Within r2SCAN+rVV10, Sc₃SeBr₇ (P3m1) is found to have a volume of 29 Å³ per atom.
Within DFT-r2SCAN, Cd₂CN₂F₂ (P2/m) is found to have an energy of formation of -1.0 eV per atom.
Within r2SCAN+U, PaFeBa₂O₆ (Fm3̄m) is found to have a net moment of 0.0 μB per atom.
Within DFT-r2SCAN, a (001)-oriented surface of ZnTi₃Sb₂ (P4̄m2) is found to have a work function of 3.6 eV.